Simulation summary

r²SCAN gives Mn2Pd9Al [No. 123] an electrons per atom (filled shells, Mn 3d) of 5.4, a band centre from the Fermi level (filled shells, Mn 3d) of -2.92 eV, an electrons per atom (filled shells, Pd 4d) of 9.3, a band centre from the Fermi level (filled shells, Pd 4d) of -2.75 eV, an electrons per atom (filled shells, Al 3p) of 1.9 and a band centre from the Fermi level (filled shells, Al 3p) of -3.94 eV. r2SCAN+U predicts that LiInNpCl6 [No. 163] has an electrons per atom (filled shells, Cl 3p) of 5.4 and a band centre from the valence band top (filled shells, Cl 3p) of -2.58 eV. r2SCAN+rVV10 gives ScInTeSe [No. 160] an electrons per atom (filled shells, Sc 3d) of 1.7, an electrons per atom (filled shells, In 5s) of 1.8, a band centre from the valence band top (filled shells, In 5s) of -4.26 eV, an electrons per atom (filled shells, In 5p) of 1.1, an electrons per atom (filled shells, Te 5s) of 1.7 and a band centre from the valence band top (filled shells, Te 5s) of -11.70 eV. r2SCAN+U gives MgNiFeO(PO4)2 [No. 62] an electrons per atom (filled shells, Ni 3d) of 8.1, a band centre from the valence band top (filled shells, Ni 3d) of -3.14 eV, an electrons per atom (filled shells, Fe 3d) of 5.6, a band centre from the valence band top (filled shells, Fe 3d) of -5.82 eV, an electrons per atom (filled shells, P 3p) of 1.0 and a band centre from the valence band top (filled shells, P 3p) of -5.55 eV. r²SCAN predicts that La2Co2Zn [C2/c] has an electrons per atom (filled shells, La 5d) of 2.6, a band centre from the Fermi level (filled shells, La 5d) of -1.99 eV, an electrons per atom (filled shells, La 4f) of 0.2, a band centre from the Fermi level (filled shells, La 4f) of -1.30 eV, an electrons per atom (filled shells, Co 3d) of 7.9 and a band centre from the Fermi level (filled shells, Co 3d) of -1.61 eV. r²SCAN gives La2In8Al [No. 123] an electrons per atom (filled shells, In 5p) of 1.8, a band centre from the Fermi level (filled shells, In 5p) of -2.86 eV, an electrons per atom (filled shells, Al 3p) of 2.1 and a band centre from the Fermi level (filled shells, Al 3p) of -4.21 eV. r2SCAN+rVV10 gives InPS4 [No. 12] an electrons per atom (filled shells, In 5s) of 0.9, a band centre from the valence band top (filled shells, In 5s) of -6.13 eV, an electrons per atom (filled shells, In 5p) of 1.5, an electrons per atom (filled shells, P 3p) of 2.8, an electrons per atom (filled shells, S 3p) of 4.5 and a band centre from the valence band top (filled shells, S 3p) of -2.62 eV. r²SCAN predicts that Sc2Fe3Sn [No. 194] has an electrons per atom (filled shells, Sn 5p) of 3.5 and a band centre from the Fermi level (filled shells, Sn 5p) of -3.22 eV. r²SCAN gives Ca2PdGa3 [No. 69] an electrons per atom (filled shells, Pd 4d) of 9.4, a band centre from the Fermi level (filled shells, Pd 4d) of -2.94 eV, an electrons per atom (filled shells, Ga 4s) of 1.3, a band centre from the Fermi level (filled shells, Ga 4s) of -6.16 eV, an electrons per atom (filled shells, Ga 4p) of 2.5 and a band centre from the Fermi level (filled shells, Ga 4p) of -2.27 eV. r²SCAN predicts that Ba2LaF7 [No. 8] has an electrons per atom (filled shells, F 2p) of 5.7 and a band centre from the valence band top (filled shells, F 2p) of -1.66 eV. r²SCAN predicts that Ti5Nb2 [No. 15] has an electrons per atom (filled shells, Ti 3d) of 2.9, a band centre from the Fermi level (filled shells, Ti 3d) of -1.35 eV, an electrons per atom (filled shells, Nb 4d) of 4.4 and a band centre from the Fermi level (filled shells, Nb 4d) of -1.77 eV. r2SCAN+rVV10 gives Ag2MnAsSe4 [No. 82] an electrons per atom (filled shells, Ag 4d) of 9.8, a band centre from the Fermi level (filled shells, Ag 4d) of -3.73 eV, an electrons per atom (filled shells, Mn 3d) of 5.4, a band centre from the Fermi level (filled shells, Mn 3d) of -3.05 eV, an electrons per atom (filled shells, As 4s) of 1.8 and a band centre from the Fermi level (filled shells, As 4s) of -11.49 eV. r²SCAN predicts that Pb3Ho2Sn3S12 [No. 26] has an electrons per atom (filled shells, Pb 6s) of 2.0, a band centre from the valence band top (filled shells, Pb 6s) of -6.77 eV, an electrons per atom (filled shells, Pb 6p) of 1.4, an electrons per atom (filled shells, Ho 5d) of 1.8, an electrons per atom (filled shells, Sn 5s) of 1.2 and a band centre from the valence band top (filled shells, Sn 5s) of -7.96 eV. r2SCAN+rVV10 predicts that Na3La2NpSe6 [No. 12] has an electrons per atom (filled shells, Se 4p) of 4.8 and a band centre from the valence band top (filled shells, Se 4p) of -2.35 eV. r²SCAN gives MgMn5S8 [No. 119] an electrons per atom (filled shells, Mn 3d) of 5.2, a band centre from the Fermi level (filled shells, Mn 3d) of -3.41 eV, an electrons per atom (filled shells, S 3p) of 4.9 and a band centre from the Fermi level (filled shells, S 3p) of -3.44 eV. r²SCAN gives Pd2PtGa2 [No. 36] an electrons per atom (filled shells, Pd 4d) of 9.3, a band centre from the Fermi level (filled shells, Pd 4d) of -3.36 eV, an electrons per atom (filled shells, Pt 5d) of 9.0, a band centre from the Fermi level (filled shells, Pt 5d) of -3.54 eV, an electrons per atom (filled shells, Ga 4s) of 1.1 and a band centre from the Fermi level (filled shells, Ga 4s) of -7.14 eV.